First-principles data

r2SCAN+U predicts that Na3Fe(PO4)2 [No. 15] (remark: without scattering by spins) has a lattice thermal conductivity along a at 300 K by the Boltzmann equation in r2SCAN+U of 2.02 W/(m K), a lattice thermal conductivity along b at 300 K by the Boltzmann equation in r2SCAN+U of 1.89 W/(m K), a lattice thermal conductivity along c at 300 K by the Boltzmann equation in r2SCAN+U of 1.62 W/(m K), a lattice thermal conductivity in its best direction at 300 K by the Boltzmann equation in r2SCAN+U of 2.13 W/(m K) and a mean lattice thermal conductivity with one isotope of each element at 300 K by the Boltzmann equation in r2SCAN+U of 1.85 W/(m K).
r2SCAN+U gives Fe(SeO3)F [No. 14] (remark: without scattering by spins) a lattice thermal conductivity along a at 300 K by the Boltzmann equation in r2SCAN+U of 4.31 W/(m K), a lattice thermal conductivity along b at 300 K by the Boltzmann equation in r2SCAN+U of 3.90 W/(m K), a lattice thermal conductivity along c at 300 K by the Boltzmann equation in r2SCAN+U of 5.76 W/(m K), a lattice thermal conductivity in its best direction at 300 K by the Boltzmann equation in r2SCAN+U of 5.77 W/(m K) and a mean lattice thermal conductivity with one isotope of each element at 300 K by the Boltzmann equation in r2SCAN+U of 4.66 W/(m K).
r2SCAN+U predicts that Na4CuO3 [Cc] (remark: without scattering by spins) has a lattice thermal conductivity along a at 300 K by the Boltzmann equation in r2SCAN+U of 1.04 W/(m K), a lattice thermal conductivity along b at 300 K by the Boltzmann equation in r2SCAN+U of 1.17 W/(m K), a lattice thermal conductivity along c at 300 K by the Boltzmann equation in r2SCAN+U of 1.25 W/(m K), a lattice thermal conductivity in its best direction at 300 K by the Boltzmann equation in r2SCAN+U of 1.27 W/(m K) and a mean lattice thermal conductivity with one isotope of each element at 300 K by the Boltzmann equation in r2SCAN+U of 1.16 W/(m K).
r2SCAN+U predicts that spinel CdFe2O4 [No. 227] (remark: without scattering by spins) has a lattice thermal conductivity along a at 300 K by the Boltzmann equation in r2SCAN+U of 10.24 W/(m K), a lattice thermal conductivity along b at 300 K by the Boltzmann equation in r2SCAN+U of 10.24 W/(m K), a lattice thermal conductivity along c at 300 K by the Boltzmann equation in r2SCAN+U of 10.24 W/(m K), a lattice thermal conductivity in its best direction at 300 K by the Boltzmann equation in r2SCAN+U of 10.24 W/(m K) and a mean lattice thermal conductivity with one isotope of each element at 300 K by the Boltzmann equation in r2SCAN+U of 10.35 W/(m K).
r2SCAN+U gives Mg8Mn3O11 [No. 166] (remark: without scattering by spins) a lattice thermal conductivity along a at 300 K by the Boltzmann equation in r2SCAN+U of 14.12 W/(m K), a lattice thermal conductivity along b at 300 K by the Boltzmann equation in r2SCAN+U of 14.12 W/(m K), a lattice thermal conductivity along c at 300 K by the Boltzmann equation in r2SCAN+U of 8.77 W/(m K), a lattice thermal conductivity in its best direction at 300 K by the Boltzmann equation in r2SCAN+U of 14.12 W/(m K) and a mean lattice thermal conductivity with one isotope of each element at 300 K by the Boltzmann equation in r2SCAN+U of 12.82 W/(m K).
r2SCAN+U predicts that Mg2MnF6 [No. 162] (remark: without scattering by spins) has a lattice thermal conductivity along a at 300 K by the Boltzmann equation in r2SCAN+U of 8.78 W/(m K), a lattice thermal conductivity along b at 300 K by the Boltzmann equation in r2SCAN+U of 8.78 W/(m K), a lattice thermal conductivity along c at 300 K by the Boltzmann equation in r2SCAN+U of 6.84 W/(m K), a lattice thermal conductivity in its best direction at 300 K by the Boltzmann equation in r2SCAN+U of 8.78 W/(m K) and a mean lattice thermal conductivity with one isotope of each element at 300 K by the Boltzmann equation in r2SCAN+U of 8.16 W/(m K).
r2SCAN+U predicts that rhombohedral LaCuO3 (remark: without scattering by spins) has a lattice thermal conductivity along a at 300 K by the Boltzmann equation in r2SCAN+U of 2.82 W/(m K), a lattice thermal conductivity along b at 300 K by the Boltzmann equation in r2SCAN+U of 2.82 W/(m K), a lattice thermal conductivity along c at 300 K by the Boltzmann equation in r2SCAN+U of 3.75 W/(m K), a lattice thermal conductivity in its best direction at 300 K by the Boltzmann equation in r2SCAN+U of 3.75 W/(m K) and a mean lattice thermal conductivity with one isotope of each element at 300 K by the Boltzmann equation in r2SCAN+U of 3.14 W/(m K).
r2SCAN+U predicts that perovskite YMnO3 (remark: without scattering by spins) has a lattice thermal conductivity along a at 300 K by the Boltzmann equation in r2SCAN+U of 4.97 W/(m K), a lattice thermal conductivity along b at 300 K by the Boltzmann equation in r2SCAN+U of 6.63 W/(m K), a lattice thermal conductivity along c at 300 K by the Boltzmann equation in r2SCAN+U of 5.86 W/(m K), a lattice thermal conductivity in its best direction at 300 K by the Boltzmann equation in r2SCAN+U of 6.63 W/(m K) and a mean lattice thermal conductivity with one isotope of each element at 300 K by the Boltzmann equation in r2SCAN+U of 5.84 W/(m K).
r2SCAN+U gives Y2Cu2O5 [No. 62] (remark: without scattering by spins) a lattice thermal conductivity along a at 300 K by the Boltzmann equation in r2SCAN+U of 6.42 W/(m K), a lattice thermal conductivity along b at 300 K by the Boltzmann equation in r2SCAN+U of 6.54 W/(m K), a lattice thermal conductivity along c at 300 K by the Boltzmann equation in r2SCAN+U of 6.59 W/(m K), a lattice thermal conductivity in its best direction at 300 K by the Boltzmann equation in r2SCAN+U of 6.59 W/(m K) and a mean lattice thermal conductivity with one isotope of each element at 300 K by the Boltzmann equation in r2SCAN+U of 6.55 W/(m K).
r2SCAN+U gives MgScTi(PO4)3 [R3c] a lattice thermal conductivity along a at 300 K by the Boltzmann equation in r2SCAN+U of 2.39 W/(m K), a lattice thermal conductivity along b at 300 K by the Boltzmann equation in r2SCAN+U of 2.39 W/(m K), a lattice thermal conductivity along c at 300 K by the Boltzmann equation in r2SCAN+U of 2.16 W/(m K), a lattice thermal conductivity in its best direction at 300 K by the Boltzmann equation in r2SCAN+U of 2.39 W/(m K), a free path beyond which half of the heat is carried at 300 K by the Boltzmann equation in r2SCAN+U of 19.6 nm and a mean lattice thermal conductivity with one isotope of each element at 300 K by the Boltzmann equation in r2SCAN+U of 2.31 W/(m K).
r2SCAN+U gives Zn2MnTa2O8 [No. 15] (remark: without scattering by spins) a lattice thermal conductivity along a at 300 K by the Boltzmann equation in r2SCAN+U of 3.14 W/(m K), a lattice thermal conductivity along b at 300 K by the Boltzmann equation in r2SCAN+U of 3.67 W/(m K), a lattice thermal conductivity along c at 300 K by the Boltzmann equation in r2SCAN+U of 5.35 W/(m K), a lattice thermal conductivity in its best direction at 300 K by the Boltzmann equation in r2SCAN+U of 5.35 W/(m K) and a mean lattice thermal conductivity with one isotope of each element at 300 K by the Boltzmann equation in r2SCAN+U of 4.07 W/(m K).
r2SCAN+U gives BaCr2O6 [No. 63] (remark: without scattering by spins) a lattice thermal conductivity along a at 300 K by the Boltzmann equation in r2SCAN+U of 0.82 W/(m K), a lattice thermal conductivity along b at 300 K by the Boltzmann equation in r2SCAN+U of 1.10 W/(m K), a lattice thermal conductivity along c at 300 K by the Boltzmann equation in r2SCAN+U of 3.80 W/(m K), a lattice thermal conductivity in its best direction at 300 K by the Boltzmann equation in r2SCAN+U of 3.80 W/(m K) and a mean lattice thermal conductivity with one isotope of each element at 300 K by the Boltzmann equation in r2SCAN+U of 1.93 W/(m K).
r2SCAN+U+rVV10 predicts that zinc-blende CoO [No. 216] (remark: without scattering by spins) has a lattice thermal conductivity along a at 300 K by the Boltzmann equation in r2SCAN+U of 68.66 W/(m K), a lattice thermal conductivity along b at 300 K by the Boltzmann equation in r2SCAN+U of 68.66 W/(m K), a lattice thermal conductivity along c at 300 K by the Boltzmann equation in r2SCAN+U of 68.66 W/(m K), a mean lattice thermal conductivity with one isotope of each element at 300 K by the Boltzmann equation in r2SCAN+U of 68.71 W/(m K) and a lattice thermal conductivity in its best direction at 300 K by the Boltzmann equation in r2SCAN+U of 68.66 W/(m K).
r2SCAN+U predicts that V4O5(PO4)2 [P1] (remark: without scattering by spins) has a lattice thermal conductivity along a at 300 K by the Boltzmann equation in r2SCAN+U of 6.42 W/(m K), a lattice thermal conductivity along b at 300 K by the Boltzmann equation in r2SCAN+U of 8.02 W/(m K), a lattice thermal conductivity along c at 300 K by the Boltzmann equation in r2SCAN+U of 7.15 W/(m K), a lattice thermal conductivity in its best direction at 300 K by the Boltzmann equation in r2SCAN+U of 8.66 W/(m K) and a mean lattice thermal conductivity with one isotope of each element at 300 K by the Boltzmann equation in r2SCAN+U of 7.20 W/(m K).
r2SCAN+U gives CuHgMn2O6 [No. 12] (remark: without scattering by spins) a lattice thermal conductivity along a at 300 K by the Boltzmann equation in r2SCAN+U of 16.84 W/(m K), a lattice thermal conductivity along b at 300 K by the Boltzmann equation in r2SCAN+U of 43.15 W/(m K), a lattice thermal conductivity along c at 300 K by the Boltzmann equation in r2SCAN+U of 9.23 W/(m K), a lattice thermal conductivity in its best direction at 300 K by the Boltzmann equation in r2SCAN+U of 43.15 W/(m K) and a mean lattice thermal conductivity with one isotope of each element at 300 K by the Boltzmann equation in r2SCAN+U of 24.87 W/(m K).
r2SCAN+U gives Ni2FeTi3(PO4)6 [No. 146] (remark: without scattering by spins) a lattice thermal conductivity along a at 300 K by the Boltzmann equation in r2SCAN+U of 2.62 W/(m K), a lattice thermal conductivity along b at 300 K by the Boltzmann equation in r2SCAN+U of 2.62 W/(m K), a lattice thermal conductivity along c at 300 K by the Boltzmann equation in r2SCAN+U of 2.26 W/(m K), a lattice thermal conductivity in its best direction at 300 K by the Boltzmann equation in r2SCAN+U of 2.62 W/(m K) and a mean lattice thermal conductivity with one isotope of each element at 300 K by the Boltzmann equation in r2SCAN+U of 2.50 W/(m K).
r2SCAN+U+rVV10 gives orthorhombic Ni3(AsO4)2 (remark: without scattering by spins) a lattice thermal conductivity along a at 300 K by the Boltzmann equation in r2SCAN+U of 16.70 W/(m K), a lattice thermal conductivity along b at 300 K by the Boltzmann equation in r2SCAN+U of 14.42 W/(m K), a lattice thermal conductivity along c at 300 K by the Boltzmann equation in r2SCAN+U of 18.27 W/(m K), a mean lattice thermal conductivity with one isotope of each element at 300 K by the Boltzmann equation in r2SCAN+U of 16.64 W/(m K) and a lattice thermal conductivity in its best direction at 300 K by the Boltzmann equation in r2SCAN+U of 18.27 W/(m K).
r2SCAN+U predicts that Gd3Cu4P4O2 [No. 139] (remark: without scattering by electrons or spins; metallic, and in good metals electrons carry most of the heat; the lattice part leaves out scattering by electrons, so may be too high) has a lattice thermal conductivity along a at 300 K by the Boltzmann equation in r2SCAN+U of 6.45 W/(m K), a lattice thermal conductivity along b at 300 K by the Boltzmann equation in r2SCAN+U of 6.45 W/(m K), a lattice thermal conductivity along c at 300 K by the Boltzmann equation in r2SCAN+U of 1.39 W/(m K), a lattice thermal conductivity in its best direction at 300 K by the Boltzmann equation in r2SCAN+U of 6.45 W/(m K) and a mean lattice thermal conductivity with one isotope of each element at 300 K by the Boltzmann equation in r2SCAN+U of 4.81 W/(m K).
r2SCAN+U predicts that CaAu2O4 [I41/a] has a lattice thermal conductivity along a at 300 K by the Boltzmann equation in r2SCAN+U of 10.98 W/(m K), a lattice thermal conductivity along b at 300 K by the Boltzmann equation in r2SCAN+U of 10.98 W/(m K), a lattice thermal conductivity along c at 300 K by the Boltzmann equation in r2SCAN+U of 11.99 W/(m K), a lattice thermal conductivity in its best direction at 300 K by the Boltzmann equation in r2SCAN+U of 11.99 W/(m K), a free path beyond which half of the heat is carried at 300 K by the Boltzmann equation in r2SCAN+U of 70.4 nm and a mean lattice thermal conductivity with one isotope of each element at 300 K by the Boltzmann equation in r2SCAN+U of 11.35 W/(m K).
r2SCAN+U predicts that NaGdCu6O8 [Pm-3] (remark: without scattering by spins) has a lattice thermal conductivity along a at 300 K by the Boltzmann equation in r2SCAN+U of 12.44 W/(m K), a lattice thermal conductivity along b at 300 K by the Boltzmann equation in r2SCAN+U of 12.44 W/(m K), a lattice thermal conductivity along c at 300 K by the Boltzmann equation in r2SCAN+U of 12.44 W/(m K), a lattice thermal conductivity in its best direction at 300 K by the Boltzmann equation in r2SCAN+U of 12.44 W/(m K) and a mean lattice thermal conductivity with one isotope of each element at 300 K by the Boltzmann equation in r2SCAN+U of 12.64 W/(m K).
r2SCAN+U gives cubic spinel CoFe2O4 (remark: without scattering by spins) a lattice thermal conductivity along a at 300 K by the Boltzmann equation in r2SCAN+U of 22.41 W/(m K), a lattice thermal conductivity along b at 300 K by the Boltzmann equation in r2SCAN+U of 22.41 W/(m K), a lattice thermal conductivity along c at 300 K by the Boltzmann equation in r2SCAN+U of 22.41 W/(m K), a lattice thermal conductivity in its best direction at 300 K by the Boltzmann equation in r2SCAN+U of 22.41 W/(m K) and a mean lattice thermal conductivity with one isotope of each element at 300 K by the Boltzmann equation in r2SCAN+U of 22.46 W/(m K). Experiment gives it a thermal conductivity of 6.28 W/(m K) (inverse spinel, 298 K, approximate value) and a thermal conductivity of 6.28 W/(m K) (inverse spinel, 298 K, approximate).
r2SCAN+U gives spinel MgCo2O4 a lattice thermal conductivity along a at 300 K by the Boltzmann equation in r2SCAN+U of 68.74 W/(m K), a lattice thermal conductivity along b at 300 K by the Boltzmann equation in r2SCAN+U of 68.74 W/(m K), a lattice thermal conductivity along c at 300 K by the Boltzmann equation in r2SCAN+U of 68.74 W/(m K), a lattice thermal conductivity in its best direction at 300 K by the Boltzmann equation in r2SCAN+U of 68.74 W/(m K), a free path beyond which half of the heat is carried at 300 K by the Boltzmann equation in r2SCAN+U of 217.3 nm and a mean lattice thermal conductivity with one isotope of each element at 300 K by the Boltzmann equation in r2SCAN+U of 69.62 W/(m K).
r2SCAN+U gives Mn5Cr4O12 [P-1] (remark: without scattering by spins) a lattice thermal conductivity along a at 300 K by the Boltzmann equation in r2SCAN+U of 15.62 W/(m K), a lattice thermal conductivity along b at 300 K by the Boltzmann equation in r2SCAN+U of 15.40 W/(m K), a lattice thermal conductivity along c at 300 K by the Boltzmann equation in r2SCAN+U of 15.51 W/(m K), a lattice thermal conductivity in its best direction at 300 K by the Boltzmann equation in r2SCAN+U of 16.43 W/(m K) and a mean lattice thermal conductivity with one isotope of each element at 300 K by the Boltzmann equation in r2SCAN+U of 15.38 W/(m K).
r2SCAN+U gives SrZnV(PO4)2 [No. 2] (remark: without scattering by spins) a lattice thermal conductivity along a at 300 K by the Boltzmann equation in r2SCAN+U of 3.71 W/(m K), a lattice thermal conductivity along b at 300 K by the Boltzmann equation in r2SCAN+U of 3.03 W/(m K), a lattice thermal conductivity along c at 300 K by the Boltzmann equation in r2SCAN+U of 2.98 W/(m K), a lattice thermal conductivity in its best direction at 300 K by the Boltzmann equation in r2SCAN+U of 3.87 W/(m K) and a mean lattice thermal conductivity with one isotope of each element at 300 K by the Boltzmann equation in r2SCAN+U of 3.20 W/(m K).